When Si: silicon with 2 C, 1 N and 1 H added, and 1 Si removed, structure e7d06c is calculated with PBEsol, the energy from the start is -0.52 eV.